First-principles data

Crystal  Space group  Functional  Computed band gap E_g [eV]
BaPtIn2  P21/m  LDA  0.0